Computed values

According to r²SCAN on HSE06 geometries, the Si_La–F_O pair in hexagonal La2O3 (charge +1, spin 1/2, on the O site with 6 La at a mean 2.73 Å, about C1 symmetry, nucleus: La with 7 O at 2.40 to 2.86 Å, 3.8 Å from the atom with the most spin) (remark: hardly checked against measurements for such a metal; this charge is never the stable one; the cell is far too small for this state; the orbital term is left out, and may be large; the isotropic part lacks core polarization) has a ¹³⁹La isotropic hyperfine coupling constant of 39.6 MHz and a ¹³⁹La dipolar hyperfine term A_dip (A∥ = A_iso + 2A_dip) of 10.2 MHz. At the DD-PBE0 on HSE06 geometries level, La on Hf's site next to Zr on Hf's site in monoclinic HfO2 (P21/c) (charge 0, spin 1/2, about C1 symmetry, nucleus: La with 7 O at 2.24 to 2.44 Å, part of the defect, 2.36 Å from the atom with the most spin) (remark: the isotropic part lacks core polarization) shows a ¹³⁹La isotropic hyperfine coupling constant of 127 MHz and a ¹³⁹La dipolar hyperfine term A_dip (A∥ = A_iso + 2A_dip) of 41.1 MHz. According to PBEsol on HSE06 geometries, the N_O–La_Zr pair in monoclinic ZrO2 (charge -1, spin 1/2, on the O site with 4 Zr at a mean 2.21 Å, about C1 symmetry, nucleus: La with 6 O at 2.24 to 2.46 Å and 1 N at 2.44 Å, part of the defect, 2.44 Å from the atom with the most spin) (remark: this charge is never the stable one; the isotropic part lacks core polarization) has a ¹³⁹La isotropic hyperfine coupling constant of 93.4 MHz and a ¹³⁹La dipolar hyperfine term A_dip (A∥ = A_iso + 2A_dip) of 78.0 MHz. According to r²SCAN on HSE06 geometries, the Zr_Al–La_Al pair in α-Al2O3 (R-3c, No. 167) (charge +2, spin 1/2, about C1 symmetry, nucleus: La with 11 O at 2.13 to 3.07 Å, part of the defect, 4.13 Å from the atom with the most spin) (remark: the isotropic part lacks core polarization) has a ¹³⁹La isotropic hyperfine coupling constant of 40.1 MHz and a ¹³⁹La dipolar hyperfine term A_dip (A∥ = A_iso + 2A_dip) of 59.2 MHz.